Simulation summary

diffusion of the N self-interstitial along the Σ13 (31-40) twin boundary in WC-type TaN; r²SCAN (remark: not checked against measurements); segregation energy from the same defect in bulk TaN (negative if bound): -5.19 eV